crystal, case, method, remark, result
CH3NC(CH2)NCH3(a) → CH3NC(CH2)NCH2(a) + H(a) on the Ru(10-11) facet, -, RPBE//rev-vdW-DF2, -, activation energy from the adsorbed reactant 0.73 eV
reaction Ir(EtCp)(cod)* → Ir(cyclo[CCH2CH2CHCHCH2CH2CH])(EtCp)* + H* on Ir(211), "cod: 1,5-cyclooctadiene", RPBE//rev-vdW-DF2, the top lies below the separated reactants or products, activation energy from the adsorbed reactant -0.08 eV; energy of the activated complex relative to the reactant in the gas phase -0.70 eV
reaction cyclo[C(CH2CH3)(SiH3)CHCHCHCH]* → cyclo[C(CH2CH3)(SiH2)CHCHCHCH]* + H* on Ni/Si-terminated NiSi(010) (axes b < a < c), -, rev-vdW-DF2, this method missed its lab check, activation energy from the adsorbed reactant 0.07 eV; energy of the activated complex relative to the reactant in the gas phase -2.65 eV
"SiH4* -> SiH3* + H* on RhSi(011) with the MnP structure, Si-terminated, in the b < a < c setting", -, optB88-vdW//rev-vdW-DF2, the same calculation in rev-vdW-DF2 missed its lab check, activation energy from the adsorbed reactant 0.05 eV; energy of the activated complex relative to the reactant in the gas phase -0.32 eV